- PtSnSe4 (space group C2/m, #12), nanosheet, 1 layer: PBE+rVV10L (remark: doubtful: it includes the strain energy of another functional's geometry) energy of cleavage 0.23 J m⁻²